TiRuCu [I4mm, No. 107] by MACE-MPA-0 (machine-learned potential) -> polycrystalline shear modulus in the Voigt-Reuss-Hill approximation 64.71 GPa, VRH-averaged elastic modulus E 168.8 GPa, single-crystal elastic constant C11 205.6 GPa, single-crystal elastic constant C12 128.4 GPa, single-crystal elastic constant C13 96.90 GPa, single-crystal elastic constant C33 236.1 GPa
Fe4Ni5Pt [Amm2, No. 38] by PET-OMat-S (machine-learned potential) -> polycrystalline shear modulus in the Voigt-Reuss-Hill approximation 83.20 GPa, VRH-averaged elastic modulus E 215.5 GPa, Hill-averaged Poisson ratio 0.295, longitudinal wave velocity of the polycrystalline aggregate 5.317 km s⁻¹, shear sound speed (polycrystalline) 2.866 km s⁻¹, Debye temperature from elastic constants 419.9 K
Al5Sb3Te3 [Pmm2, No. 25] by PET-OMat-S+D3(BJ) (machine-learned potential) -> polycrystalline shear modulus in the Voigt-Reuss-Hill approximation 21.77 GPa, VRH-averaged elastic modulus E 55.08 GPa, Hill-averaged Poisson ratio 0.265, longitudinal wave velocity of the polycrystalline aggregate 3.930 km s⁻¹, shear sound speed (polycrystalline) 2.222 km s⁻¹, Debye temperature from elastic constants 236.2 K
RuAgCo [P3m1] by PET-OMat-S (machine-learned potential) -> polycrystalline shear modulus in the Voigt-Reuss-Hill approximation 71.38 GPa, VRH-averaged elastic modulus E 185.9 GPa, single-crystal elastic constant C11 303.1 GPa, single-crystal elastic constant C12 122.0 GPa, single-crystal elastic constant C13 79.39 GPa, single-crystal elastic constant C33 256.3 GPa